{"formula": "MnCrSb₂O₈", "sg": "Cmmm", "xc": "r2SCAN+U and HSE06", "frequency of the highest polar LO mode [1/cm]": 810}
{"formula": "Sm₂(CN₂)₃", "sg": "C2/m", "xc": "r²SCAN", "largest phonon frequency in the Brillouin zone [1/cm]": 2251, "maximum ωLO(Γ) [1/cm]": 2249, "first moment of the normalized phonon density of states [1/cm]": 576, "Debye temperature from the mean phonon frequency [K]": 1104, "maximum phonon gap [1/cm]": 675, "zero-point energy [meV per atom]": 107.1}
{"formula": "Sr₂LaNbO₆", "sg": "P2₁/c", "xc": "r²SCAN", "centre of the most intense infrared absorption band [1/cm]": 310, "integrated molar absorption coefficient of the strongest IR band [km/mol]": 1445, "sum of IR intensities [km/mol]": 12832, "frequency of the highest polar LO mode [1/cm]": 672}
{"formula": "Y₃MgO", "sg": "Pm3̄m", "xc": "r²SCAN", "largest phonon frequency in the Brillouin zone [1/cm]": 355, "first moment of the normalized phonon density of states [1/cm]": 186, "Debye temperature from the mean phonon frequency [K]": 357, "maximum phonon gap [1/cm]": 79, "zero-point energy [meV per atom]": 34.6, "cv at 298 K [J/g·K]": 0.376}